DFT results

HSEsol gives CoRu$_{15}$Ge$_8$Si$_8$ (P1, triclinic) a calculated gap between filled and empty levels of 0.000 eV and a largest spin moment on one atom of 1.598 μB.
PBEsol predicts that Ti$_{Sc}$ (site 2 of 2) in Sc$_3$Al$_2$N$_5$ (I4/mmm, tetragonal) (dopant: Ti, 16.7%) has a calculated gap between filled and empty levels of 0.000 eV.